| crystal | space group | system | theory | remark | formation energy [eV per atom] | experiment |
|---|---|---|---|---|---|---|
| monoclinic Br3CuIn | P2_1/c, monoclinic | - | LDA | - | -0.77 | - |
| orthorhombic Al2BrCl5CsRb | Imm2, orthorhombic | - | PBEsol | - | -1.52 | - |
| tetragonal Co2NiPt | P4/mmm, tetragonal | - | LDA | doubtful: it includes the strain energy of another functional's geometry | -0.03 | - |
| Mg6STe5 | Cm | - | PBE | - | -0.94 | - |
| rhombohedral scandium aluminate | R3c, rhombohedral | - | r2SCAN | - | -3.58 | - |
| cubic AlCoIrNi | F-43m, cubic | - | PBE | - | -0.32 | - |
| Mo2SSe3 | P-3m1 | - | SevenNet-l3i5 (machine-learned potential) | doubtful: it includes the strain energy of another functional's geometry | -0.70 | - |
| hexagonal GePt4Sn | P-6m2, hexagonal | - | PBEsol | - | -0.28 | - |
| Nb2SC | Imm2 | - | PBEsol | - | -0.78 | - |
| Se8Ta3Ti | - | two-dimensional crystal | PBEsol | doubtful: it includes the strain energy of another functional's geometry | -0.84 | - |
| trigonal As2Ga3Sb | P3m1, trigonal | - | PBE | - | -0.26 | - |
| tetragonal H8Li3N4Tl | I-4, tetragonal | - | LDA | doubtful: it includes the strain energy of another functional's geometry | -0.52 | - |
| Li2NbBiO6 | R-3 | - | PBEsol | - | -1.97 | - |
| rhombohedral Hf3N4Ti3 | R32, rhombohedral | - | LDA | doubtful: it includes the strain energy of another functional's geometry | -1.73 | - |
| orthorhombic chromium arsenate | Cmcm, orthorhombic | - | PBEsol | not the ground state | -1.53 | CrAsO4 (phase not stated): formation enthalpy = -1062.1 kJ/mol (298.15 K) |
| monoclinic Co2Ga7Mg3 | C2/c, monoclinic | - | PBE | - | -0.24 | - |